## Rb₃Bi₂PuS₆ (C2/m)
DFT-HSE06 results
calculated band gap Eg: 2.66 eV

## Na₂BrF₈ (C2/m)
DFT-HSE06 results
calculated band gap Eg: 3.62 eV

## C₈H₉BrN₂O₄ (P-1)
DFT-HSE06 results
calculated band gap Eg: 3.06 eV

## LiCr2S4 (Fd-3m)
DFT-r2SCAN results
calculated band gap Eg: 0.00 eV

## NiHCl₄ (P-1)
DFT-HSE06 results
calculated band gap Eg: 2.95 eV

## RbAuPuSe₃ (Cmcm)
DFT-HSE06 results
calculated band gap Eg: 0.53 eV

## ZrSnSb (P4/nmm)
DFT-r2SCAN results
calculated band gap Eg: 0.00 eV

## Pt₂Ga₂O₇ (Fd-3m)
DFT-HSE06 results
calculated band gap Eg: 4.38 eV

## K₂CePaSe₄ (P2/m)
r2SCAN+rVV10 results
calculated band gap Eg: 0.00 eV

## Pt₂GaSe₃ (P-3m1)
DFT-HSE06 results
calculated band gap Eg: 0.00 eV

## FrCl4 (P1)
DFT-HSE06 results
calculated band gap Eg: 3.03 eV

## La₂MnPd₃Sn₄ (P-4m2)
DFT-r2SCAN results
calculated band gap Eg: 0.00 eV

## BaCd2Ti2O7 (Imm2)
DFT-HSE06 results
calculated band gap Eg: 3.28 eV

## CaCu₂P₄ (Fddd)
DFT-HSE06 results
calculated band gap Eg: 0.00 eV

## Cs₂NaLuBi₂ (Ibam)
DFT-HSE06 results
calculated band gap Eg: 1.30 eV

## MgNiIrSn (F-43m)
DFT-r2SCAN results
calculated band gap Eg: 0.00 eV

## Ag₂CuGaSe₄ (I-4)
DFT-HSE06 results
calculated band gap Eg: 0.00 eV

## Li₈P₂S (Immm)
DFT-r2SCAN results
calculated band gap Eg: 1.81 eV

## NaSrBi (P-62m)
DFT-HSE06 results
calculated band gap Eg: 0.79 eV

## Rh2PdSn (I4/mmm)
DFT-HSE06 results
calculated band gap Eg: 0.00 eV

## CrSiPO (P4/nmm)
DFT-HSE06 results
calculated band gap Eg: 0.00 eV

## La₄AsPTe₂ (P2/m)
r2SCAN+rVV10 results
calculated band gap Eg: 0.00 eV

## C₁₅H₁₀ClNOS₂ (P-1)
DFT-HSE06 results
calculated band gap Eg: 3.39 eV

## YAgHfS4 (Imma)
DFT-HSE06 results
calculated band gap Eg: 1.66 eV